Computed values

| Formula | Case | Method | Remark | out-of-plane polar cation–anion displacement in cation layer 1 [Å] | out-of-plane polar cation–anion displacement in cation layer 2 [Å] | out-of-plane polar cation–anion displacement in cation layer 3 [Å] | out-of-plane polar cation–anion displacement in cation layer 4 [Å] | out-of-plane polar cation–anion displacement in cation layer 5 [Å] | out-of-plane polar cation–anion displacement in cation layer 6 [Å] |
|---|---|---|---|---|---|---|---|---|---|
| tetragonal (P4mm) PbZr0.5Ti0.5O3(001) sandwiched between short-circuited Pt(001) electrodes | 16 cation planes thick, ending in (Zr,Ti)O2 below and PbO above, ordered alloy, fcc Pt strained to fit the film, abrupt single-domain model, polarized toward the top interface, planes counted from the interface that the polarization points away from | r2SCAN+rVV10 | not checked against measurements | 0.30 | 0.44 | 0.35 | 0.47 | 0.35 | 0.47 |